crystal & case & theory & remark & result \\
\hline
hexagonal GeO2 & point defect In(i), in the lowest form on its migration path & GGA-PBEsol & a rival form or path lies close; not checked against measurements & relaxation volume (charge +3, Fermi level at the valence band top) 7.5 Å³; relaxation volume (charge +3, Fermi level at the conduction band bottom) 22.5 Å³ \\
amorphous Ga-Zn-O with Ga:Zn = 5:1 & Ga atom (bonded to 5 O; 3.54 Å from the defect) at an O vacancy holding two H (charge 0; as two H on metals; the missing O was bonded to 3 Ga; nearest metals Ga at 1.8 Å, Ga at 2.1 Å, Ga at 2.2 Å, Ga at 3.1 Å and Zn at 3.4 Å) & HSE06 on r2SCAN geometries & such values missed their lab check; a learned potential made the glass & quadrupole coupling C_Q of ⁷¹Ga 10.8 MHz \\